| compound | symmetry | system | theory | result |
|---|---|---|---|---|
| CaYCu2Ge2 | P-3m1 | neutral Y-on-Cu antisite, 24-atom cell | vdW-DF-C09 | density of states within about 0.4 eV of the Fermi level 0.404 states/eV per atom |
| Fe₃Co₅ | P4mm, No. 99 | Co-site Ni (site 1 of 5), 1-in-20 replacement | GGA-PBEsol | density of states within about 0.4 eV of the Fermi level 0.970 states/eV per atom; spin polarisation near the Fermi level -59.30 %; net spin moment of the cell 64.54 μB; largest spin moment on one atom 2.709 μB |
| Co₇Ga | Fm-3m, No. 225 | Ga-site Zn, 1-in-4 replacement | GGA-PBEsol | density of states within about 0.4 eV of the Fermi level 1.384 states/eV per atom; spin polarisation near the Fermi level -57.26 %; net spin moment of the cell 40.03 μB; largest spin moment on one atom 1.507 μB |
| ZrCu9In2 | R-3m | neutral In-on-Cu antisite (site 3 of 3), 36-atom cell | r²SCAN | density of states within about 0.4 eV of the Fermi level 0.391 states/eV per atom |
| ScNi₆Si₆ | P-31m, No. 162 | - | HSE | density of states within about 0.4 eV of the Fermi level 0.315 states/eV per atom |
| Zr3NiSi3 | C2/m | - | HSE | density of states within about 0.4 eV of the Fermi level 0.348 states/eV per atom |
| Ti₃Ir₂NiAl₃ | P-62m, No. 189 | Al-site Ga, 1-in-9 replacement | HSE12s | density of states within about 0.4 eV of the Fermi level 0.163 states/eV per atom |
| Si₇C₄Ge₃ | P1, No. 1 | - | r2SCAN+SOC | density of states within about 0.4 eV of the Fermi level 0.085 states/eV per atom |